Simulation summary

C substituting for O, with H added, near the a-HfO2/a-InGa3Zn2O8 interface, a-HfO2 side of interface 1, d = 0.1 Å by r2SCAN (remark: one site in one model; one charge is only metastable; the glass itself may hold the carrier; the same calculation in HSE06 missed its lab check) -> (0/-1) charge transition level above the a-InGa3Zn2O8 VBM 2.12 eV
N substituting for O, with H added, near the a-Al2O3/a-InGa3Zn2O8 interface, a-InGa3Zn2O8 side of interface 1, d = 2.5 Å by TASK (remark: one site in one model; one charge is only metastable; the glass itself may hold the carrier; the passivant doesn't stay bonded at the defect; includes a wider rearrangement of the stack; the same calculation in HSE06 missed its lab check) -> (+1/0) charge transition level above the a-InGa3Zn2O8 VBM -0.30 eV